Simulation summary

| Crystal | System | Theory | Remark | ΔBE(In 3d) relative to the In mean in the defect-free film [eV] |
|---|---|---|---|---|
| low-density non-crystalline InGaZnO4 (mass density 5.24 g/cm³) | In atom (with a share of the trapped electrons; neighbours O at 2.04, 2.13 and 2.22 Å; nearest metal In at 2.78 Å; 2.87 Å from the defect) at interstitial H (charge -1; as a hydroxyl; nearest metals Zn at 2.3 Å, Zn at 2.6 Å, In at 2.9 Å, In at 3.0 Å and In at 3.3 Å) | LAK ΔSCF on r2SCAN geometries | not checked against measurements; a learned potential made the glass; metals trap two of the electrons, and in HSE06 such forms are almost never as stable as charge +1; without the cell's charged background, about 0.2 eV higher per unit of positive charge | 0.38 |